Calculated properties

According to r²SCAN+rVV10, the reaction P=O + H2 → P(H)-OH of one molecule with one P=O bond in PSG with a 1:8 P:Si atomic ratio (modeled as Si32P4O74) (at one 1.46 Å bond picked for a low transition state, with the attacked P bonded to 4 O, and the double bond's O to 1 P, at the transition state) (remark: the glass is a bond-switching model; other bonds change too; the highest of 2 saddles) has a P–O separation, attacked P to the O of the double bond of 1.58 angstrom, a distance of the molecule's attacking hydrogen atom from the attacked phosphorus atom of 1.82 angstrom, a distance between the molecule's attacking and transferred hydrogen atoms of 1.85 angstrom and a d(O–H) between the double bond's O and the transferred H of 0.97 angstrom.